First-principles data

When NbP (I41md) (+3% biaxial strain in the (001) plane) is calculated with PBEsol, the ΔE vs. the undeformed cell is 32.13 meV atom⁻¹ and the mean in-plane stress (negative in compression) is 10.95 GPa.
When GeSn₂N₄ (Pm) is calculated with PET-OMat-S (machine-learned potential), the atomic volume is 15.3 Å³ per atom.
When zinc blende InP (F4̄3m) (+1% biaxial strain in the (001) plane, other dimensions held) is calculated with PET-OMAD-S+D3(BJ) (machine-learned potential), the ΔE vs. the undeformed cell is 2.314 meV atom⁻¹ and the mean in-plane stress (negative in compression) is 1.442 GPa.
We ran PBE+D3(BJ) on Hf2TiS3Se3 (P3m1) (+2.4% biaxial strain in the (0001) plane) and found that its atomic volume is 22.6 Å³ per atom.